Calculated properties

Crystal, System, Functional, Ground-state Bader charge of Bi [e]
Ge, "Sn_{Ge}-Bi_{Ge} associate, at the measured lattice, charge +1, atom: Bi with 3 Ge at 2.67 to 2.68 Å and 1 Sn at 2.81 Å, part of the defect", DFT-r2SCAN, -0.05